Simulation summary

- tetragonal NbRu5Si4 in No. 123: PET-MAD-S 1.6 (machine-learned potential) K0 223 GPa
- tetragonal Pd2CuZn5 in No. 139: GGA-PBEsol K0 143 GPa
- tetragonal GaAl2P2Sb in No. 119: GGA-PBEsol K0 72 GPa
- In2GaAlSb4 in I-4: PET-OMat-S+D3(BJ) (machine-learned potential) K0 46 GPa
- Cu2Al2SeSTe2 in C2: GGA-PBEsol K0 67 GPa
- rhombohedral Sn3Ge3Pb2 in No. 160: PET-OMAD-S (machine-learned potential) K0 42 GPa
- tetragonal KInS2 in No. 119: GGA-PBEsol K0 34 GPa
- tetragonal SrMg6Al2 in No. 123: GGA-PBEsol K0 39 GPa